DFT results

According to HSE, L12 Al3Lu (Pm-3m) (r2SCAN structure) has a mean Fermi velocity v$_F$ of 11.3 ×10⁵ m/s.

At the r²SCAN level, SrPtIn4 (Cmcm) (r2SCAN structure, axes a < c < b) shows a mean Fermi velocity v$_F$ of 8.60 ×10⁵ m/s.

At the HSE level, rock-salt LuBi (Fm-3m) (r2SCAN structure) (remark: without dispersion, so weakly bound layers or chains may lie too far apart) shows a mean Fermi velocity v$_F$ of 7.68 ×10⁵ m/s.

At the HSE level, Hf2 In1 Pd2 (P4/mbm) (relaxed using the r2SCAN functional) shows a mean Fermi velocity v$_F$ of 6.11 ×10⁵ m/s.

At the r²SCAN level, SrCd2 (Imma) (r2SCAN structure, axes a < b < c) shows a mean Fermi velocity v$_F$ of 5.93 ×10⁵ m/s.

At the HSE level, Ge3 Lu3 Ru2 (Cmcm) (structure optimized with r2SCAN, axes chosen so that c > b > a) shows a mean Fermi velocity v$_F$ of 4.33 ×10⁵ m/s.

According to HSE, Li4 Sb4 Sr3 (Immm) (structure optimized with r2SCAN, axes chosen so that c > b > a) (remark: without dispersion, so weakly bound layers or chains may lie too far apart; its Fermi surface is small, so slight doping could change this greatly) has a mean Fermi velocity v$_F$ of 3.32 ×10⁵ m/s.

According to r²SCAN + SOC, Ga8 Rh3 Y3 (Immm) (structure optimized with r2SCAN, axes chosen so that c > b > a) has a mean Fermi velocity v$_F$ of 3.89 ×10⁵ m/s.

At the r²SCAN level, orthorhombic PtGe (geometry optimized at the r²SCAN level, axis convention b < a < c) shows a mean Fermi velocity v$_F$ of 7.73 ×10⁵ m/s.

At the HSE level, La1 Pt2 Si2 (P4/nmm) (relaxed using the r2SCAN functional) shows a mean Fermi velocity v$_F$ of 6.72 ×10⁵ m/s.

According to r²SCAN + SOC, Ca1 Ge2 Zn2 (I4/mmm) (relaxed using the r2SCAN functional) has a mean Fermi velocity v$_F$ of 7.86 ×10⁵ m/s.

According to GGA-PBEsol, Ca1 Hg1 Pb1 (P6$_3$/mmc) (relaxed using the r2SCAN functional) has a mean Fermi velocity v$_F$ of 7.77 ×10⁵ m/s.

At the GGA-PBEsol level, ZrSb (P213) (r2SCAN structure) shows a mean Fermi velocity v$_F$ of 5.26 ×10⁵ m/s.

At the GGA-PBEsol level, Ba1 Ge1 Zn1 (P6$_3$/mmc) (relaxed using the r2SCAN functional) shows a mean Fermi velocity v$_F$ of 4.63 ×10⁵ m/s.

At the r²SCAN level, RbBi2 (Fd-3m) (r2SCAN structure) (remark: without dispersion, so weakly bound layers or chains may lie too far apart) shows a mean Fermi velocity v$_F$ of 12.0 ×10⁵ m/s.

According to LAK, P1 Pt1 Sc1 (Pnma) (geometry optimized at the r²SCAN level, axis convention b < a < c) (remark: its Fermi surface is small, so slight doping could change this greatly) has a mean Fermi velocity v$_F$ of 4.00 ×10⁵ m/s.